Computed values

Within LAK on r2SCAN geometries, a Zn atom (bonded to 4 O; 3.51 Å from the defect) at interstitial H (charge -1; as H on metal; nearest metals Ga at 1.6 Å, Zn at 2.3 Å, Zn at 2.5 Å, In at 3.1 Å and Ga at 3.1 Å) in melt-quenched amorphous InGaZnO₄ (quench rate 270 K/ps) (remark: such values missed their lab check; a learned potential made the glass; usually not the lowest form at this charge) is found to have a ⁶⁷Zn quadrupole coupling constant (C_Q) of 19.6 MHz.
Within r2SCAN, a Zn atom (bonded to 4 O at 1.93 to 2.08 Å) in gallium zinc oxide (amorphous, 1 Ga per 5 Zn) (melt-quench model no. 2, without defects) (remark: such values missed their lab check; a learned potential made the glass) is found to have a ⁶⁷Zn quadrupole coupling constant (C_Q) of 18.5 MHz and a quadrupolar asymmetry of 0.43.
A Zn atom (bonded to 4 O; 2.78 Å from the defect) at an O vacancy (charge 0; the missing O was bonded to 2 Ga and 2 Zn; nearest metals Ga at 1.6 Å, Ga at 1.7 Å, Zn at 2.6 Å, Zn at 2.8 Å and Zn at 3.3 Å) in gallium zinc oxide (amorphous, 1 Ga per 2 Zn) was studied in LAK on r2SCAN geometries (remark: such values missed their lab check; a learned potential made the glass; includes a lasting rearrangement of the glass), where its ⁶⁷Zn quadrupole coupling constant (C_Q) equals 33.5 MHz.
Within r2SCAN, a Zn atom (bonded to 4 O; 3.52 Å from the defect) at interstitial H (charge -1; as a hydroxyl; nearest metals Zn at 2.4 Å, Ga at 2.4 Å, Zn at 2.6 Å, Ga at 2.9 Å and Zn at 3.2 Å) in amorphous 1:3:6 indium-gallium-zinc oxide (remark: such values missed their lab check; a learned potential made the glass; it may ionize in a larger cell; metals trap two of the electrons, and in HSE06 such forms are almost never as stable as charge +1) is found to have a ⁶⁷Zn quadrupole coupling constant (C_Q) of 12.1 MHz and a quadrupolar asymmetry of 0.57.
Within r2SCAN, a Zn atom (bonded to 4 O; 2.62 Å from the defect) at interstitial H (charge +1; as a hydroxyl; nearest metals Zn at 2.5 Å, Zn at 2.5 Å, Zn at 2.5 Å, Zn at 2.6 Å and Zn at 2.7 Å) in amorphous In-Zn oxide (In:Zn = 1:3) (remark: such values missed their lab check; a learned potential made the glass; the sign means little, as η is near 1) is found to have a ⁶⁷Zn quadrupole coupling constant (C_Q) of 18.1 MHz and a quadrupolar asymmetry of 0.96.
Within LAK on r2SCAN geometries, a Zn atom (bonded to 4 O; 3.58 Å from the defect) at an O vacancy holding one H (charge +1; as H on metal; the missing O was bonded to 1 In, 1 Ga and 1 Zn; nearest metals Ga at 1.8 Å, Zn at 2.0 Å, In at 2.5 Å, Zn at 3.3 Å and In at 3.8 Å) in amorphous 5:1:6 indium-gallium-zinc oxide (remark: such values missed their lab check; a learned potential made the glass) is found to have a ⁶⁷Zn quadrupole coupling constant (C_Q) of 16.5 MHz.
A Zn atom (bonded to 4 O; 2.73 Å from the defect) at interstitial H (charge +1; as a hydroxyl; nearest metals Zn at 2.4 Å, Ga at 2.5 Å, Zn at 2.7 Å, Zn at 2.7 Å and Zn at 2.7 Å) in amorphous 1:1:4 indium-gallium-zinc oxide was studied in LAK on r2SCAN geometries (remark: such values missed their lab check; a learned potential made the glass; includes a lasting rearrangement of the glass), where its ⁶⁷Zn quadrupole coupling constant (C_Q) equals 27.4 MHz.
A Zn atom (bonded to 4 O at 1.93 to 2.02 Å) in amorphous 3:1:2 indium-gallium-zinc oxide (melt-quench model no. 6, without defects) was studied in LAK on r2SCAN geometries (remark: such values missed their lab check; a learned potential made the glass), where its ⁶⁷Zn quadrupole coupling constant (C_Q) equals 15.4 MHz.
A Zn atom (bonded to 4 O; 3.38 Å from the defect) at an O vacancy (charge 0; the missing O was bonded to 3 In; nearest metals In at 1.8 Å, In at 1.9 Å, In at 2.3 Å, Zn at 3.1 Å and Zn at 3.2 Å) in indium zinc oxide (amorphous, 1 In per 5 Zn) was studied in LAK on r2SCAN geometries (remark: such values missed their lab check; a learned potential made the glass), where its ⁶⁷Zn quadrupole coupling constant (C_Q) equals 26.4 MHz.
A Zn atom (bonded to 5 O at 1.99 to 2.16 Å) in gallium zinc oxide (amorphous, 2 Ga per 1 Zn) (melt-quench model no. 1, without defects) was studied in HSE06 on r2SCAN geometries (remark: such values missed their lab check; a learned potential made the glass), where its ⁶⁷Zn quadrupole coupling constant (C_Q) equals 17.8 MHz.
A Zn atom (bonded to 4 O; 2.83 Å from the defect) at interstitial H (charge +1; as a hydroxyl; nearest metals Ga at 2.4 Å, Zn at 2.6 Å, Zn at 2.8 Å, Ga at 2.8 Å and In at 3.0 Å) in amorphous 1:1:2 indium-gallium-zinc oxide was studied in LAK on r2SCAN geometries (remark: such values missed their lab check; a learned potential made the glass), where its ⁶⁷Zn quadrupole coupling constant (C_Q) equals 20.0 MHz.